Calculated properties

* 4H-silicon carbide, Ir on the Si site, 4H polytype, charge -1, spin 1, on the hexagonal site of Si, about Cs symmetry, nucleus: Si with 4 C at 1.84 to 1.89 Å, 3.12 Å from the atom with the most spin: r²SCAN on HSE06 geometries (remark: the ground state is unsure) spin density integrated over the atom's Voronoi cell 0.023 electrons
* monoclinic HfO2 in P21/c, F on O's site next to Ti on Hf's site, charge -1, spin 1, on the O site with 3 Hf at a mean 2.08 Å, about C1 symmetry, nucleus: Hf with 7 O at 2.06 to 2.25 Å, 4.0 Å from the atom with the most spin: DD-PBE0 on HSE06 geometries spin density integrated over the atom's Voronoi cell 0.004 electrons
* silicon, Zn on a lattice site adjacent to Na at an interstitial site, charge 0, spin 1/2, about Cs symmetry, nucleus: Si with 4 Si at 2.35 to 2.36 Å, 6.05 Å from the atom with the most spin: r²SCAN on HSE06 geometries (remark: probably depends on the cell's size) spin density integrated over the atom's Voronoi cell 0.024 electrons
* HZO in Pc, N on the O site adjacent to N on the O site, polar orthorhombic phase, Hf and Zr in alternate (001) planes, charge -1, spin 1/2, on the O site with 2 Hf and 1 Zr at a mean 2.11 Å and the O site with 2 Hf and 2 Zr at a mean 2.19 Å, about C1 symmetry, nucleus: Hf with 6 O at 2.04 to 2.25 Å and 1 N at 2.17 Å, 2.17 Å from the atom with the most spin: hybrid DFT (HSE06) (remark: this charge is never the stable one) spin density integrated over the atom's Voronoi cell -0.004 electrons, s-orbital spin population in the atom's PAW sphere -0.001 electrons, integrated d spin density inside the atomic PAW sphere -0.007 electrons
* gallium(III) phosphide, Mg on the Ga site adjacent to Zn on the Ga site, charge -1, spin 1/2, about Cs symmetry, nucleus: P with 3 Ga at 2.33 to 2.35 Å and 1 Mg at 2.48 Å, 4.05 Å from the atom with the most spin: DD-PBE0 on HSE06 geometries (remark: probably depends on the cell's size) spin density integrated over the atom's Voronoi cell 0.049 electrons
* monoclinic ZrO2 in P21/c, N on O's site next to N on O's site, charge -1, spin 1/2, on the O site with 4 Zr at a mean 2.21 Å and the O site with 4 Zr at a mean 2.21 Å, about Ci symmetry, nucleus: Zr with 5 O at 2.07 to 2.30 Å and 2 N at 2.12 to 2.26 Å, 2.12 Å from the atom with the most spin, mean of 2 alike: DD-PBE0 on HSE06 geometries (remark: this charge is never the stable one) spin density integrated over the atom's Voronoi cell 0.001 electrons
* rutile stannic oxide, Pd on the Sn site, charge -1, spin 1/2, about C2h symmetry, nucleus: Sn with 6 O at 2.05 to 2.09 Å, 3.68 Å from the atom with the most spin, mean of 2 alike: r²SCAN on HSE06 geometries spin density integrated over the atom's Voronoi cell 0.001 electrons